DFT results

compound & space group & system & method & remark & result \\
\hline
monoclinic HfO2 & P21/c & F on O's site next to Zr on Hf's site, in its lowest form at each charge & HSE06 hybrid DFT & not checked against measurements & relaxation volume (charge -1, Fermi level at the valence band top) 4.7 Å³; relaxation volume (charge -1, Fermi level at the conduction band bottom) 4.6 Å³; slope of the formation energy with tensile biaxial strain in the (001) plane (charge -1, Fermi level at the valence band top) -115 meV/%; slope of the formation energy with tensile strain under uniaxial stress along [100] (charge -1, Fermi level at the valence band top) -88 meV/% \\
zinc-blende SiC & - & aluminum-hydrogen pair (Al$_{\mathrm{Si}}$–H$_{\mathrm{i}}$), in its lowest form at each charge & HSE06 hybrid DFT & not checked against measurements & relaxation volume (charge 0) 5.9 Å³; slope of the formation energy with tensile biaxial strain in the (001) plane (charge 0, minimum over orientations) -132 meV/%; slope of the formation energy with tensile biaxial strain in the (001) plane (charge 0, maximum over orientations) -79 meV/%; slope of the formation energy with tensile strain under uniaxial stress along [110] (charge 0, minimum over orientations) -90 meV/%; slope of the formation energy with tensile strain under uniaxial stress along [110] (charge 0, maximum over orientations) -18 meV/% \\